First-principles data

compound	symmetry	system	method	remark	result
HfTiCo3GeSi3	Pm	-	PBE	-	density of states within about 0.2 eV of the Fermi level 0.695 states/eV per atom
Y4AgHg2In	R-3m	-	r²SCAN+D3(BJ)-ATM	-	density of states within about 0.2 eV of the Fermi level 0.747 states/eV per atom
PdPb2	I4/mcm	-1% biaxial strain in the (001) plane	PBEsol	-	density of states within about 0.2 eV of the Fermi level 0.486 states/eV per atom; energy relative to the unstrained cell 1.866 meV/atom; mean in-plane stress, positive in tension -1.290 GPa
W2NbSi6	C2/m	-	PBEsol	-	density of states within about 0.2 eV of the Fermi level 0.248 states/eV per atom
PtPdSi2	Pmn21	-2% biaxial strain in the (001) plane	BLYP	-	density of states within about 0.2 eV of the Fermi level 0.296 states/eV per atom
D022 Pd3Ta	-	-	r2SCAN	-	density of states within about 0.2 eV of the Fermi level 0.339 states/eV per atom; mean Fermi velocity 5.611 10⁵ m/s
ordered HfSe1.5Te0.5	-	nanosheet	LDA (VWN)	doubtful	density of states within about 0.2 eV of the Fermi level 0.129 states/eV per atom
TiNbN2	P4/mmm	on the lattice of HfNbN2	r2SCAN	-	density of states within about 0.2 eV of the Fermi level 0.513 states/eV per atom; mean Fermi velocity 7.211 10⁵ m/s